{"compound": "GeSc2TeS3", "space_group": "Imm2", "system": "+2.4% biaxial strain in the (001) plane", "method": "LDA", "lattice constant a [Å]": 5.460, "lattice constant b [Å]": 5.508, "lattice constant c [Å]": 10.26, "density [g/cm³]": 4.159, "mean distance to the nearest neighbour [Å]": 2.471, "shortest distance from Te to its first shell of neighbours [Å]": 2.768}